* Ca4Bi4O8IBrCl2 (space group Cm, monoclinic): DFT (PBEsol) heat of formation -2.04 eV per atom
* La3YPtCu3 (space group Pmm2, orthorhombic): DFT (PBEsol) heat of formation -0.40 eV per atom
* In2Ir2O7 (space group Fd-3m, cubic): SevenNet-l3i5 (machine-learned potential) heat of formation -1.16 eV per atom
* InAl2P2As (space group I-4m2): DFT (r2SCAN) heat of formation -0.58 eV per atom